| Crystal | Symmetry | Functional | ΔHf [eV/atom] |
|---|---|---|---|
| tetragonal LiGaS2 | I-42d | DFT-PBEsol | -1.04 |
| orthorhombic ScHfGe4 | Amm2 | PET-OMat-S (machine-learned potential) | -0.53 |
| triclinic SnGe3RuP4 | P1 | DFT-r2SCAN | -0.20 |
| triclinic Na3Cu3P2Se4S4 | P1 | DFT-r2SCAN | -0.61 |